1. CuFeBa4O4F4 in Cmmm: N12 (remark: doubtful: it includes the strain energy of another functional's geometry) ΔH_mix relative to Ba2CuO2F2 (I4/mmm) and Ba2FeO2F2 (I4/mmm) -34.63 meV/atom